According to r2SCAN with semicore states, an O atom (bonded to 2 In and 2 Zn at 2.01 to 2.20 Å) in amorphous InGaZnO4 of low density (5.24 g/cm³) (defect-free, quenched sample 4) (remark: such values missed their lab check; a learned potential made the glass) has a quadrupole coupling C_Q of ¹⁷O of 3.04 MHz.